DFT results

When an O vacancy with 2 N in place of 2 O beside it near the interface of amorphous HfO2 on amorphous In2O3 (0.0 Å into the a-HfO2 from interface 1) is calculated with hybrid DFT (HSE06) (remark: one site in one model; one charge is only metastable; involves a charge at which two N have bonded as N2 or its anion; includes a wider rearrangement of the stack; an unsure charge correction; its depth differs with its charge; this method missed its lab check), the (+5/+4) charge transition level above the VBM of amorphous In2O3 is 2.40 eV.